Within HSE06, Y2AuMg (Fm-3m) is found to have a density of states within about 0.4 eV of the Fermi level of 0.547 states/eV per atom.